compound & space group & case & theory & remark & relaxation volume (charge +2, Fermi level at the valence band top) [Å³] & relaxation volume (charge +2, Fermi level at the conduction band bottom) [Å³] & slope of the formation energy with tensile biaxial strain in the (001) plane (charge +2, Fermi level at the valence band top) [meV/%] & slope of the formation energy with tensile strain under uniaxial stress along [110] (charge +2, Fermi level at the valence band top) [meV/%] \\
\hline
diamond cubic Si & Fd-3m & As on Si's site next to As on Si's site, in its lowest form at each charge & DFT (r2SCAN) & the pair may not be bound & 6.0 & 0.3 & -46 & -21 \\